Calculated properties

When SeOI2 (#59) is calculated with DFT-LDA, the average volume per atom is 27.2 Å³ per atom.